Within DFT (r2SCAN), orthorhombic AlReSc in Imma, orthorhombic is found to have a magnetic moment per atom of 0.00 μ_B/atom.
U2Co2Al in P4/mbm was studied in DFT (r2SCAN), where its magnetic moment per atom equals 0.62 μ_B/atom.
tetragonal AuGaSn in P4/nmm, tetragonal was studied in DFT (r2SCAN), where its magnetic moment per atom equals 0.00 μ_B/atom.
Within r2SCAN+rVV10, orthorhombic HgPm₄S₂ in Cmcm, orthorhombic (remark: 4f moments left out; the magnetic order is undecided) is found to have a magnetic moment per atom of 0.12 μ_B/atom.